Calculated properties

Cd1 P4 in P21/c
functional: r²SCAN
total magnetic moment per atom: 0.00 Bohr magnetons per atom

Li1 Ru2 W1 in Fm-3m
functional: r²SCAN
total magnetic moment per atom: 0.00 Bohr magnetons per atom

Cu2 Mn1 Sn1 in Fm-3m
functional: r²SCAN
total magnetic moment per atom: 1.03 Bohr magnetons per atom
experiment: saturation moment per atom 1.02 μB (printed as average moment per Mn atom)

Ba4 O5 Sr1 in R-3m
functional: r²SCAN
total magnetic moment per atom: 0.00 Bohr magnetons per atom

Ce1 Li2 N2 in P-3m1
functional: r²SCANh
total magnetic moment per atom: 0.00 Bohr magnetons per atom

B2 Mo3 in P4/mbm
functional: r²SCAN
total magnetic moment per atom: 0.00 Bohr magnetons per atom

Ca1 N8 Si6 in Imm2
functional: r²SCAN
total magnetic moment per atom: 0.00 Bohr magnetons per atom

Bi2 Ge1 In2 in P-1
functional: r²SCAN+rVV10
total magnetic moment per atom: 0.00 Bohr magnetons per atom

K2Ti(OH)6 in R-3
functional: r²SCAN
total magnetic moment per atom: 0.00 Bohr magnetons per atom

In1 Pt5 Si1 in P4/mmm
functional: GGA-PBEsol
total magnetic moment per atom: 0.00 Bohr magnetons per atom

HfZrC in C2/m
functional: r²SCAN
total magnetic moment per atom: 0.00 Bohr magnetons per atom

K1 P3 Zn4 in R-3m
functional: LAK
total magnetic moment per atom: 0.00 Bohr magnetons per atom

P2 Th1 in Pnma
functional: r²SCAN
total magnetic moment per atom: 0.00 Bohr magnetons per atom

Sb1 Si1 Te3 in R-3
functional: r²SCAN+D4
total magnetic moment per atom: 0.00 Bohr magnetons per atom

Ge1 Ni8 Si7 in P-1
functional: r²SCAN
total magnetic moment per atom: 0.00 Bohr magnetons per atom

half-Heusler LiZnN
functional: r²SCAN
total magnetic moment per atom: 0.00 Bohr magnetons per atom

Fe1 Mn6 N2 Zn1 in P4/mmm
functional: r²SCAN
remark: the magnetic order is undecided
total magnetic moment per atom: 1.67 Bohr magnetons per atom

Ge3 Te4 in R-3m
functional: r²SCAN
total magnetic moment per atom: 0.00 Bohr magnetons per atom

Cu2 S4 Si1 Zn1 in Pc
functional: r²SCAN
total magnetic moment per atom: 0.00 Bohr magnetons per atom

O20 Sn7 Ti3 in Cmmm
functional: r²SCAN
total magnetic moment per atom: 0.00 Bohr magnetons per atom

Mn3 Nd1 O9 Sr2 in C2/c
functional: r²SCAN
remark: 4f moments left out
total magnetic moment per atom: 0.00 Bohr magnetons per atom

Ca1 O4 Sr1 in P4/mmm
functional: r²SCAN
total magnetic moment per atom: 0.00 Bohr magnetons per atom

Ca1 Fe1 La1 O6 Ta1 in Pc
functional: r²SCAN+U
total magnetic moment per atom: 0.00 Bohr magnetons per atom

Cu1 Na4 O3 in Cc
functional: r²SCAN+U+rVV10
remark: the magnetic order is undecided
total magnetic moment per atom: 0.12 Bohr magnetons per atom

Ag1 Ba1 F1 Se1 in P4/nmm
functional: r²SCAN
total magnetic moment per atom: 0.00 Bohr magnetons per atom

Ni3 Zr7 in P63mc
functional: r²SCAN
total magnetic moment per atom: 0.00 Bohr magnetons per atom

Ba1 Ir2 Ni1 in R3m
functional: r²SCAN
remark: the magnetic order is undecided
total magnetic moment per atom: 0.00 Bohr magnetons per atom

C18 F10 S2 in P-1
functional: r²SCAN+D4
total magnetic moment per atom: 0.00 Bohr magnetons per atom

Ca3 O14 Si4 V2 in C2/c
functional: r²SCAN+U
total magnetic moment per atom: 0.00 Bohr magnetons per atom

F2 O1 Sr2 in P-3m1
functional: r²SCAN
total magnetic moment per atom: 0.00 Bohr magnetons per atom

Ca1 Ge1 Te2 in R-3m
functional: r²SCAN+rVV10
total magnetic moment per atom: 0.00 Bohr magnetons per atom

Al4 In1 Sb5 in Imm2
functional: r²SCAN+rVV10
total magnetic moment per atom: 0.00 Bohr magnetons per atom